PbTaS2 (space group P63/mmc); r2SCAN, from the Fermi surface; mean plasma frequency 4.47 eV
NbFeP (space group Pnma); r2SCAN, from the Fermi surface; mean plasma frequency 1.81 eV
Sr2NbO4 (space group I4/mmm); r2SCAN+rVV10, from the Fermi surface; mean plasma frequency 2.98 eV
Sc5Pt2 (space group Ibam); r2SCAN, from the Fermi surface; mean plasma frequency 1.95 eV
NaCl-type lanthanum monoxide; r2SCAN, from the Fermi surface; mean plasma frequency 6.75 eV
CsNaNi4As4 (space group P4/mmm); r2SCAN, from the Fermi surface; mean plasma frequency 4.25 eV
YRuB2 (space group Pnma); r2SCAN, from the Fermi surface; mean plasma frequency 2.07 eV
ZrSb (space group P213); r2SCAN, from the Fermi surface; mean plasma frequency 3.82 eV
Ti2NbSi (space group I-4); PBEsol, from the Fermi surface; mean plasma frequency 1.26 eV
AlB2-type ScB2 (space group P6/mmm); r2SCAN, from the Fermi surface; mean plasma frequency 5.57 eV
Sr2PtZnGe2 (space group P-6m2); r2SCAN+rVV10, from the Fermi surface; mean plasma frequency 4.25 eV
Lu3Ni2Ir4B3 (space group C2); r2SCAN, from the Fermi surface; mean plasma frequency 2.17 eV
Ca2Ni(CN2)N (space group P4/mbm); r2SCAN+rVV10, from the Fermi surface; mean plasma frequency 2.33 eV
CaCu5-type YFe5; r2SCAN, from the Fermi surface; mean plasma frequency 4.23 eV
RbMo3O9 (space group P6/mmm); r2SCAN+rVV10, from the Fermi surface; mean plasma frequency 3.53 eV
BaCuP (space group P63/mmc); r2SCAN, from the Fermi surface; mean plasma frequency 1.40 eV